Compound; Symmetry; Case; Method; Calculated band gap [eV]
LaNi4Ag; F-43m; -; HSE06; 0.00
CaCd2Al2Se6; P1; on the lattice of CaMg2Al2Se6; r2SCAN+D3(BJ); 2.22